First-principles data

formula; symmetry; theory; ρ_calc [g/cm³]; mean NN distance [Å]; a-axis lattice constant [Å]; lattice parameter b [Å]; c lattice constant [Å]; interaxial angle β in the conventional cell [deg]
monoclinic SrZrAsPO8; Cm; r²SCAN; 3.947; 1.720; 8.380; 5.473; 7.578; 92.11